| Compound | Case | Theory | Remark | Initial-state Ti 2p XPS shift produced by the defect at a single atomic site 1.8 Å from its center [eV] | Initial-state Al 2p XPS shift produced by the defect at a single atomic site 1.8 Å from its center [eV] | Initial-state Al 2p XPS shift produced by the defect at a single atomic site 1.9 Å from its center [eV] | Initial-state O 1s XPS shift produced by the defect at a single atomic site 2.7 Å from its center [eV] | Average initial-state O 1s BE shift due to the defect for 2 atoms 2.8 Å from its center [eV] | Initial-state N 1s XPS shift produced by the defect at a single atomic site 2.8 Å from its center [eV] |
|---|---|---|---|---|---|---|---|---|---|
| sandwich of non-crystalline Al₂O₃ between TiN(001) slabs (oxygen content raised by 5.2 atoms per nm²) | N on O's site (1.9 Å into the amorphous Al2O3 from the electrode's outer plane; nearest its centre are N at 0.0 Å, Ti at 1.8 Å and Al at 1.8 Å) in a stack | PBEsol on r2SCAN geometries | atoms' shifts narrowly missed their lab check; one small model of the interface; the stack has a lower, rebuilt form | -1.03 | -0.41 | -0.29 | -0.01 | -0.06 | -0.10 |